Simulation summary

With r²SCAN, we obtain for the rhodium boride Rh3B (Cmcm) a density of 11.07 g/cm³, an energy above competing phases of 21 meV/atom, a cohesive energy of 5.84 eV/atom and a states at Fermi level of 0.96 per eV per atom. Calculations on the sodium gadolinium molybdenum oxide Na5GdMo4O16 (I4_1/a) with HSE06 yield a computed least direct gap of 5.41 eV and a computed band gap with spin-orbit coupling of 5.40 eV. Calculations on MgHgSi2P4 (I-4) with HSE06 yield a formation energy of -0.33 eV per atom. As measured, CuMoO4 (P-1) has a formation enthalpy of -1.63 eV/atom (298 K). Calculations on CuMoO4-III (P-1) with r2SCAN+U yield a formation energy of -1.56 eV per atom. With r²SCAN, we obtain for the scandium zirconium nitride ScZr2N3 (C2/m) a density of 6.31 g/cm³, an energy above competing phases of 5 meV/atom, a cohesive energy of 7.01 eV/atom and a states at Fermi level of 0.27 per eV per atom. With r2SCAN+rVV10, we obtain for Sb3Te2S(0001) (P-3m1) an ionization potential of 4.55 eV. With r²SCAN, we obtain for the strontium rhodium germanide SrRhGe3 (I4mm) an elongation of the equilibrium shape of 1.12, a flatness of the equilibrium shape of 1, a share of the equilibrium shape on its main form of face of 37.7 %, a mean surface energy of the equilibrium shape of 0.96 J/m², a formation energy of a 5 nm particle of -0.451 eV per atom and a sphericity of the equilibrium shape of 0.95. Calculations on Mg4PdGa (F-43m) with r²SCAN yield a formation energy of -0.34 eV per atom. Calculations on YPdPb (P-62m) with r²SCAN yield a density of 9.83 g/cm³, an energy above competing phases of -63 meV/atom, a cohesive energy of 4.49 eV/atom and a states at Fermi level of 0.37 per eV per atom. Calculations on scheelite-type SrMoO4 (I4_1/a) with r²SCAN yield a depth of the self-trapped electron's level of 1.76 eV, an electron self-trapping energy of 0.75 eV and a depth of the level of an electron self-trapped on Mo of 1.76 eV. Calculations on Ti4BN2(130) (Cmcm) with the study of adsorption in HSE06+D4 (starting from r2SCAN's structures) yield an adsorption energy of Cl by HSE06+D4 of -3.19 eV. With r2SCAN+rVV10, we obtain for Ba3B6O11F2 (P2_1) a bulk modulus of 96 GPa.